Formula  Theory  Remark  Thermochemical threshold at 0 K [eV]
gas-phase dissociative ionization e⁻ + GaMe(OSiH3) → Ga(OSiH3)⁺ + CH3 + 2 e⁻  CCSD(T)//ωB97X-D3(BJ)  not checked against measurements  10.47
the gas-phase dissociative ionization e⁻ + FeH2 → FeH + H⁺ + 2 e⁻  ωB97M-V//ωB97X-D3(BJ)  not checked against measurements; unsure, as CCSD(T) disagrees  16.18
gas-phase ion-pair formation e⁻ + BF3(NHMe2) → BF3⁻ + HNMe2⁺ + e⁻  r2SCAN-D4//ωB97X-D3(BJ)  not checked against measurements  9.54
the gas-phase ion-pair formation e⁻ + SiH(NHtBu)2 → Si(NHtBu)2⁺ + H⁻ + e⁻  PBE0-D3(BJ)//ωB97X-D3(BJ)  not checked against measurements  8.37
gas-phase dissociative electron attachment e⁻ + SnCl4(NHMe2) → SnCl3(NHMe2) + Cl⁻  PBE0-D3(BJ)//ωB97X-D3(BJ)  not checked against measurements  -0.23
the gas-phase dissociative ionization e⁻ + ScHCl2 → ScHCl⁺ + Cl + 2 e⁻  r2SCAN-D4//ωB97X-D3(BJ)  not checked against measurements  12.12
gas-phase DEA channel SiF(NH2)3 + e⁻ → SiF(NH2)2 + NH2⁻  r2SCAN-D4//ωB97X-D3(BJ)  not checked against measurements  4.05
electron-impact dissociative attachment of TaClBr gas forming TaBr and Cl⁻  B2GP-PLYP-D3(BJ)//ωB97X-D3(BJ)  not checked against measurements; includes a large, rough spin-orbit shift; a ground state's spin is unsure; spin-contaminated  1.68
Br-atom loss on electron ionization of gaseous AlBr3(CO) (products: AlBr2(CO)⁺ + Br + 2 e⁻)  PBE0-D3(BJ)//ωB97X-D3(BJ)  not checked against measurements  11.21
electron-impact dissociative attachment of SnHCl3 gas forming SnCl3 and H⁻  CCSD(T)//ωB97X-D3(BJ)  not checked against measurements  2.27
O-atom loss on electron ionization of gaseous WOI2 (products: WI2⁺ + O + 2 e⁻)  CCSD(T)//ωB97X-D3(BJ)  not checked against measurements; some of this molecule's thresholds have a large triples correction  15.30
gas-phase dissociative electron attachment e⁻ + Ir(PMe3) → Ir⁻ + PMe3  B2GP-PLYP-D3(BJ)//ωB97X-D3(BJ)  not checked against measurements  1.52